DFT results

Q: What does r2SCAN+rVV10 give for Sc:HfO2 in the antipolar Pbca phase, 6.25 cation% Sc, with compensating V_O on 1.56% of O sites (in-plane lattice fixed to the polar phase's (001) plane at 0% biaxial strain, most stable orientation of this phase, one Hf30Sc2O63 special quasirandom structure)?
A: The mean Bader charge of Sc is 2.12 e, the mean Bader charge of Hf is 2.73 e and the mean Bader charge of O is -1.37 e.